Simulation summary

At the HSE06 level, an Si₂=N• dangling bond with added H near the polar-face Si3N4/GaN interface (2.7 Å into amorphous Si3N4 from interface 1 (Ga face, (0001), of GaN)) (remark: one site in one model; a lower structure may be missing; a form with H as a separate proton is probably lower; not checked against measurements) shows a binding energy (positive if bound) relative to a free H atom (Fermi level at the VBM of GaN) of 4.24 eV.
According to HSE06, oxygen-vacancy–hydrogen complex near the interface of an amorphous HfO2 film on amorphous SiO2 (2.7 Å into the a-HfO2 from interface 1) (remark: one site in one model; includes a wider rearrangement of the stack; a lower structure may be missing; the passivant doesn't stay bonded at the defect; not checked against measurements) has a binding energy (positive if bound) relative to a free H atom (charge +2 before and after) of 1.02 eV.